First-principles data

DFT-r2SCAN gives orthorhombic MgRhPt₂ (space group Cmmm) a σ_abs/V for a small spherical nanoparticle in water at λ = 400–700 nm of 17 μm²/μm³ and a σ_abs/V for a small spherical nanoparticle in water at λ = 700–1350 nm of 2.8 μm²/μm³.
DFT-r2SCAN gives orthorhombic TiNbRu (space group Cmcm) a σ_abs/V for a small spherical nanoparticle in water at λ = 400–700 nm of 7.9 μm²/μm³ and a σ_abs/V for a small spherical nanoparticle in water at λ = 700–1350 nm of 3.2 μm²/μm³.
DFT-r2SCAN gives YPdSi3 (space group I4mm) a σ_abs/V for a small spherical nanoparticle in water at λ = 400–700 nm of 11 μm²/μm³ and a σ_abs/V for a small spherical nanoparticle in water at λ = 700–1350 nm of 4.5 μm²/μm³.
DFT-r2SCAN gives orthorhombic Sc₃Pd₅ (space group Cmmm) a σ_abs/V for a small spherical nanoparticle in water at λ = 400–700 nm of 17 μm²/μm³ and a σ_abs/V for a small spherical nanoparticle in water at λ = 700–1350 nm of 6.7 μm²/μm³.